| formula | space group | system | functional | remark | conduction-band effective mass [m₀] |
|---|---|---|---|---|---|
| hafnium oxide | Pbcn, #60 | +1.5% uniaxial strain along [001] | HSE06 | - | 0.92 |
| SrCaS₂O₈ | R3̄, #148 | -0.8% uniaxial strain along [0001] | HSE06 | - | 0.48 |
| zirconium molybdate | P3̄m1, #164 | - | r²SCAN+rVV10 | - | 0.86 |
| Sc₅GaN₆ | C2/m, #12 | +3% biaxial strain in the (001) plane, other dimensions held | HSE06 | doubtful | 0.33 |
| Cd₂GeS₄ | I4̄2m, #121 | - | r2SCAN | - | 0.24 |
| Mg2PbHg4S7 | R3m | - | r2SCAN | - | 0.13 |
| Ca₂GeS₄ | P2₁/m, #11 | - | LDA | - | 0.65 |
| Pb₄H₈N₂S₂ | C2/c, #15 | on the lattice of Sn4H8N2S2 | rVV10 | - | 0.52 |